VNIBr3 in P-1 by r²SCAN+D3(BJ) (remark: doubtful: it relaxed to a cell whose proportions differ from the given one's by over 8%) -> volume 29.1 Å³ per atom
ordered Sr0.5Ca0.5La2InN in I4/mmm, uniaxial [110] strain of +3.6% by optB86b-vdW -> volume 26.8 Å³ per atom